Compound  System  Method  Remark  ΔE vs. 0.375 BaTiO3 (perovskite) + 0.625 BaZrO3 (perovskite) [meV per formula unit]
BaTiO3 (perovskite, 8 f.u. cell, 5 Zr in place of Ti)  one quasi-random cell, stress-free  HSE06 on r2SCAN+rVV10 geometries  not checked against measurements  26.0